Computed values

breaking of the Ge-O bond of Ge(OH)₃-OH with H₃PO₄ as the aqueous etchant, 3 further explicit waters, etchant at 1 mol/L, associative path
functional: ωB97M-V/SMD//B3LYP-D4
remark: this method missed its lab check
complexation free energy at 25 °C (reactant complex minus separated reactants): 15.3 kJ/mol
Gibbs free energy difference ΔG at 25 °C of transition state 1 (Ge-O formation accompanied by H transfer) with respect to the sum of the isolated reactants: 38.7 kJ/mol
ΔG(INT1, adduct) at 25 °C relative to separated reactants: 28.5 kJ/mol
Gibbs free energy of the second intermediate (adduct) relative to the separated reactants at 25 °C: 26.4 kJ/mol
Gibbs energy of the Ge–O cleavage transition state (TS2) at 25 °C measured from the reactants at infinite separation: 27.6 kJ/mol
relative Gibbs energy of the post-reaction complex (25 °C, separated reactants as zero): 12.7 kJ/mol